Simulation summary

Task: estimate the r2SCAN+U result for gallium molybdenum fluoride (GaMoF$_6$) (space group R$\bar{3}$).
Answer: Curie-Weiss temperature θ$_{CW}$ 0.79 K

Task: estimate the r2SCAN+U result for Sr3ZnCoO6 (space group C2/c).
Answer: Curie-Weiss temperature θ$_{CW}$ -1.4 K

Task: estimate the r2SCAN+U result for NaZr2TiF11 (space group C2/m).
Answer: Curie-Weiss temperature θ$_{CW}$ -0.046 K

Task: estimate the r2SCAN+U result for alluaudite-type AgCo$_3$H$_2$P$_3$O$_{12}$.
Answer: Curie-Weiss temperature θ$_{CW}$ 2.6 K

Task: estimate the r2SCAN+U+rVV10 result for lithium tungsten chloride (Li$_2$WCl$_6$) (space group R$\bar{3}$).
Answer: Curie-Weiss temperature θ$_{CW}$ -3.1 K

Q: What does r²SCAN give for manganese palladium platinum oxide (MnPdPtO$_6$) (space group P$\bar{3}$1c)?
A: The Curie-Weiss temperature θ$_{CW}$ is -137 K.

Q: What does r2SCAN+U+rVV10 give for (NH4)2Mn(H2P2O7)2·2H2O (space group P-1)?
A: The Curie-Weiss temperature θ$_{CW}$ is -0.27 K.

Q: What does r2SCAN+U+rVV10 give for C$_5$H$_{18}$N$_2$O$_{21}$Se$_6$V$_3$ (space group P1)?
A: The Curie-Weiss temperature θ$_{CW}$ is 0.84 K.